Simulation summary

When CH3C(CH3)NH adsorbed on Al-terminated NiAl(100) is calculated with RPBE//rev-vdW-DF2 (remark: the same calculation in rev-vdW-DF2 missed its lab check on binding energies), the harmonic Gibbs free energy of adsorption at 10 Pa and 200 °C is -0.02 eV, the harmonic Gibbs free energy of adsorption at 10 Pa and 300 °C is 0.28 eV and the harmonic Gibbs free energy of adsorption at 10 Pa and 400 °C is 0.57 eV. When cyclo[CH2CH2CH2CH2CH2CH2] adsorbed on Rh(100) is calculated with r2SCAN+rVV10//rev-vdW-DF2 (remark: the same calculation in rev-vdW-DF2 missed its lab check on binding energies), the harmonic Gibbs free energy of adsorption at 10 Pa and 200 °C is 0.13 eV, the harmonic Gibbs free energy of adsorption at 10 Pa and 300 °C is 0.35 eV and the harmonic Gibbs free energy of adsorption at 10 Pa and 400 °C is 0.58 eV. When Al(N(CH3)2)2(hfac) adsorbed on Al/Cu-terminated η2-CuAl(001) (axes b < c < a) (hfac: hexafluoroacetylacetonate) is calculated with RPBE//rev-vdW-DF2 (remark: the same calculation in rev-vdW-DF2 missed its lab check on binding energies), the harmonic Gibbs free energy of adsorption at 10 Pa and 200 °C is 0.56 eV, the harmonic Gibbs free energy of adsorption at 10 Pa and 300 °C is 0.92 eV and the harmonic Gibbs free energy of adsorption at 10 Pa and 400 °C is 1.27 eV. When AlCl2F on the Al-terminated (10-11) surface of Ni2Al3 is calculated with RPBE//rev-vdW-DF2 (remark: the same calculation in rev-vdW-DF2 missed its lab check on binding energies), the harmonic Gibbs free energy of adsorption at 10 Pa and 200 °C is -0.62 eV, the harmonic Gibbs free energy of adsorption at 10 Pa and 300 °C is -0.36 eV and the harmonic Gibbs free energy of adsorption at 10 Pa and 400 °C is -0.10 eV. When AlCpCl2 adsorbed on Al/Ru-terminated RuAl(110) is calculated with optB88-vdW//rev-vdW-DF2 (remark: the same calculation in rev-vdW-DF2 missed its lab check on binding energies; an adsorbate's ring lies on the surface, and has nearly left its metal), the harmonic Gibbs free energy of adsorption at 10 Pa and 200 °C is -1.87 eV, the harmonic Gibbs free energy of adsorption at 10 Pa and 300 °C is -1.57 eV and the harmonic Gibbs free energy of adsorption at 10 Pa and 400 °C is -1.27 eV. We ran RPBE//rev-vdW-DF2 on adsorbed H$_{2}$O on the Al-terminated ZrAl$_{3}$(110) slab in the D0₂₃ structure (remark: the same calculation in rev-vdW-DF2 missed its lab check on binding energies) and found that its harmonic Gibbs free energy of adsorption at 10 Pa and 200 °C is 0.78 eV, its harmonic Gibbs free energy of adsorption at 10 Pa and 300 °C is 0.99 eV and its harmonic Gibbs free energy of adsorption at 10 Pa and 400 °C is 1.20 eV. We ran rev-vdW-DF2 on BH$_{2}$OC(CH$_{3}$)(CHC(CH$_{3}$)(O))/Ir(100) (remark: this method missed its lab check on binding energies; a bond is so stretched that an adsorbate may be little more than its pieces; a lower, chelated state may have been missed; some starts fell apart, so it may be short-lived) and found that its harmonic Gibbs free energy of adsorption at 10 Pa and 200 °C is -0.95 eV, its harmonic Gibbs free energy of adsorption at 10 Pa and 300 °C is -0.64 eV and its harmonic Gibbs free energy of adsorption at 10 Pa and 400 °C is -0.34 eV.